The (11-20) surface of SrCa2Mg2Ga2 in R-3m (4.8 Å film) was studied in r2SCAN+SOC (remark: doubtful: it includes the strain energy of another functional's geometry), where its surface energy per unit area equals 0.7 J m⁻².